Calculated properties

HSE06 run on elemental silicon, substitutional nitrogen, minimum-energy configuration at every charge state finished: acceptor level (−/0) above E_v = 0.91 eV, rate of change with pressure of E_T − E_V for the (0/-1) level = -18 meV/GPa, linear pressure coefficient of E_CBM − ε(0/-1) = 1 meV/GPa
DD-RSH-CAM run on tungstia in P2_1/c, no. 14, arsenic atom occupying a tungsten lattice site (remark: this method missed its lab check) finished: acceptor level (−/0) above E_v = 1.95 eV, acceptor level (−/0) below E_c = 1.94 eV
DD-RSH-CAM run on bixbyite yttrium sesquioxide, boron atom occupying an oxygen lattice site (remark: the host's gap may be too wide) finished: acceptor level (−/0) above E_v = 5.54 eV, acceptor level (−/0) below E_c = 1.54 eV
DD-RSH-CAM run on B-ditantalum pentoxide in C2/c, no. 15, rhodium atom occupying a tantalum lattice site (remark: less sure for a partly filled d or f shell) finished: donor level (0/+) above E_v = 1.77 eV, donor level (0/+) below E_c = 3.88 eV, acceptor level (−/0) above E_v = 2.10 eV, acceptor level (−/0) below E_c = 3.55 eV, double acceptor level (2−/−) above E_v = 2.49 eV, double acceptor level (2−/−) below E_c = 3.16 eV